Simulation summary

r²SCAN gives Ni substituting for Al in cubic Al8SbAs7 (space group F-43m, no. 216) (ordered alloy, 16e Wyckoff site, mixed As3Sb1 coordination shell, average bond length 2.49 Å) a number of unpaired electrons per defect of charge -1 of 2 and a m_loc(Ni), q = -1, PAW-sphere projection of 1.14 μ_B.
optB88-vdW//rev-vdW-DF2 gives *CHCHCCH → *C2H2 + *CHC on the Al-terminated (100) facet of NiAl (remark: not checked against measurements) a surface reaction energy ΔE, each adsorbate in its own cell of 0.12 eV.
r2SCAN-D4/SMD//B3LYP-D4 gives the aqueous cleavage of the Si-O bond of SiH(SiH3)2-OH (a cluster model of silicon) by acid hydrolysis with H3O⁺ (3 additional explicit H₂O, etchant at 1 mol L⁻¹, associative reaction path) (remark: this method missed its lab check; the change with temperature is unreliable; probably too high, as the hydronium must stay beside the bond) a log10 of the per-bond transition state theory rate in s⁻¹ at 80 °C in 1 M etchant of 3.1 and a log10 of the per-bond transition state theory rate in s⁻¹ at 160 °C in 1 M etchant of 3.3.
harmonic transition-state theory on r2SCAN+rVV10//rev-vdW-DF2 gives the reaction CoCp2* → Co(cyclo[CCHCHCHCH])(Cp)* + H* on Co/Si-terminated CoSi(100) precovered with 3.8 I per nm² (simulation cell of 1.56 nm² in the surface plane) (remark: the same calculation in rev-vdW-DF2 missed its lab check on clean surfaces' barriers; the search may have missed a lower arrangement of the layer; the slab's lower magnetic state isn't used; may be too fast, as any rise to the separated fragments isn't counted) a log10 of the forward rate coefficient in s⁻¹ at 200 °C of 11.3, a log10 of the forward rate coefficient in s⁻¹ at 300 °C of 11.6 and a log10 of the forward rate coefficient in s⁻¹ at 400 °C of 11.8.
PBEsol on HSE06 geometries predicts that Na in an interstitial position neighboring B substituting for Si in low quartz (silicon dioxide) (charge -1, spin 1/2, about C1 symmetry, nucleus: Si with 4 O at 1.66 to 1.75 Å, with the most spin) (remark: this charge is never the stable one; the isotropic part lacks core polarization) has an isotropic hyperfine interaction with the ²⁹Si nucleus of -891 MHz and a ²⁹Si anisotropic hyperfine parameter b (with A∥ = a + 2b) of -31.6 MHz.
r²SCAN gives cubic aluminium arsenide (space group F-43m, no. 216) (relaxed (111)[11-2] shear, constant hydrostatic P = 8 GPa, stress and strain measured from the pressurized state) a change in volume when sheared to 42% strain of -6.9 %.
HSE06 predicts that an Ag substitutional in cubic diamond (carbon) (charge 0, spin 3/2, about Td symmetry, nucleus: C with 3 C at 1.49 Å and 1 Ag at 1.90 Å, 1.9 Å from the atom with the most spin, mean of 4 alike) has a principal ¹³C hyperfine coupling constant of smallest magnitude of 2.71 MHz, an A(¹³C) principal value (second largest in magnitude) of 2.71 MHz, an A(¹³C) principal value (largest in magnitude) of 53.5 MHz and a core polarisation term of the ¹³C isotropic HFCC of -21.0 MHz.
DD-PBE0 predicts that O-site N in amorphous Ga-Zn mixed oxide ([Ga]:[Zn] = 1:1) (3-fold O site, pre-defect distances 1.85/1.89 Å to Ga and 1.97 Å to Zn) (remark: a learned potential made the glass; not checked against measurements, and a related check on crystals missed; one site in one model; includes a lasting rearrangement of the glass) has a V_O filling energy per ½N2 (charge 0 vacant, -1 occupied, εF at the CBM, negative if energy is released) of -1.49 eV and a V_O filling energy per ½N2 (charge +2 vacant, -1 occupied, εF at the CBM, negative if energy is released) of -2.83 eV.